First-principles data

Formula  Case  Method  Hirshfeld charge on B [e]  Charge per CH3 ligand (Hirshfeld) [e]  q_Hirshfeld(hfac) [e]
gaseous BMe2(hfac)  name: (hexafluoroacetylacetonato)dimethylborane  ωB97X-D3(BJ)  0.15  -0.11  0.05